Simulation summary

Substitutional iron on the bismuth site in cubic Ba4ScBi3O12 (Im-3m) (site fraction 1/6) was studied in HSE06 (remark: doubtful: the cells may differ in a second way, such as a distortion that only some of them made, so their differences needn't come from the stated change), where its electronic DOS in a window of about ±0.4 eV centered on the Fermi energy equals 0.018 states/eV per atom. orthorhombic PbSn2HgTe4 (Pmmm) was studied in HSE06, where its calculated bandgap equals 0.0 eV. tetragonal Ti2VMo5 (I4/mmm) was studied in optB88-vdW, where its electronic DOS in a window of about ±0.4 eV centered on the Fermi energy equals 1.033 states/eV per atom. Within LDA, Ni substituting for Cu (site 3 of 4) in Ag2Cu4Al (R3m) (25% Ni) (remark: doubtful) is found to have a net spin magnetization integrated over the cell of 0.001 μ_B and a maximum site-projected spin moment of 0.001 μ_B. Within HSE06, substitutional tantalum on the molybdenum site in Chevrel-phase Mo3Te4 (site fraction 1/12) is found to have a substitutional energy of 0.0 eV. Substitutional calcium on the yttrium site (15-fold site) in Mn5Si3-type Y5Si3 (Ca doping level: 10%) was studied in r²SCAN, where its unit-cell edge length a equals 8.450 Å, its cell length c equals 6.474 Å, its ⟨d⟩ from the doped site to its 15 NNs equals 3.532 Å and its relative variation of the volume per atom equals 1.026 %. The (100) surface of BaCuBSe3 (C2/m) (15.4 Å film) was studied in HSE12s+SOC (remark: doubtful: the cells may differ in a second way, such as a distortion that only some of them made, so their differences needn't come from the stated change), where its ionisation energy equals 4.5 eV. Within HSE06, substitutional fluorine on the oxygen site (site 1 of 2) in tetragonal Nb4O5 (P42/nmc) (site fraction 1/20) is found to have an electronic DOS in a window of about ±0.4 eV centered on the Fermi energy of 0.140 states/eV per atom. ZrTi2GeO8 (Cmm2) was studied in r²SCAN+rVV10, where its formation enthalpy equals -3.0 eV per atom. monoclinic In2SnGeO7 (Cm) was studied in r²SCAN, where its cell volume per atom equals 14 Å³/atom. PdAg (P-6m2) was studied in PBEsol, where its electronic DOS in a window of about ±0.4 eV centered on the Fermi energy equals 0.506 states/eV per atom. Within r²SCAN, a neutral La vacancy in La2Zn4SnGe3 (P-4m2) (30-atom cell) is found to have an average outward displacement of the defect's nearest neighbors of -0.044 Å and a maximum host-atom displacement Δr_max of 0.182 Å. The (100) surface of IrCu3 (P4/nmm) (4.0 Å film) was studied in r²SCAN, where its surface energy σ equals 2.2 J/m2. a (11-20)-oriented hexagonal Zr2N2Te surface (P63/mmc) (d_slab = 3.7 Å) was studied in LDA (remark: doubtful: it includes the strain energy of another functional's geometry), where its surface energy σ equals 1.4 J/m2. Within HSE06, substitutional vanadium on the nickel site in Cu3Au-type Ni3Sn (site fraction 1/24) (remark: doubtful: the cells may be in different spin or electronic states, so their differences needn't come from the stated change) is found to have an electronic DOS in a window of about ±0.4 eV centered on the Fermi energy of 0.242 states/eV per atom and a net spin magnetization integrated over the cell of 13.32 μ_B. Within GAM, Mn substituting for Ru (13-fold site) in MoRu3Si2 (P4/mmm) (1 in 12) (remark: doubtful: it includes the strain energy of another functional's geometry) is found to have a substitutional energy of 1.3 eV.